Simulation summary

Compound  Symmetry  Functional  Resistivity at 300 K [μΩ cm]
Hf2N  I41/amd  r²SCAN  48